Within r2SCAN+rVV10, KInSnS4 [No. 10] is found to have a net magnetic moment of 0.0 μB/atom.
YbNiAl2 [No. 63] was studied in r²SCAN, where its net magnetic moment equals 0.1 μB/atom.
RbSbSe [No. 62] was studied in optB86b-vdW, where its net magnetic moment equals 0.0 μB/atom.
CdTi2SnO6 [No. 148] was studied in r²SCAN, where its net magnetic moment equals 0.0 μB/atom.
Within r2SCAN+U, Na2FeCl4 [No. 141] is found to have a net magnetic moment of 0.0 μB/atom.
Within r²SCAN, 9R-barium germanate [No. 166] is found to have a net magnetic moment of 0.0 μB/atom.
Li3Ca4Zn5 [No. 187] was studied in r²SCAN, where its net magnetic moment equals 0.0 μB/atom.
sodium hydrogen selenide [No. 151] was studied in r²SCAN, where its net magnetic moment equals 0.0 μB/atom.
SrCaPtAs [No. 129] was studied in PBE, where its net magnetic moment equals 0.0 μB/atom.
Mn3B [No. 166] was studied in r²SCAN, where its net magnetic moment equals 0.0 μB/atom.
Mn2NiIr [Pmmm] was studied in r²SCAN, where its net magnetic moment equals 0.0 μB/atom.
Within r²SCAN, CsPb2 [P63/mmc] is found to have a net magnetic moment of 0.0 μB/atom.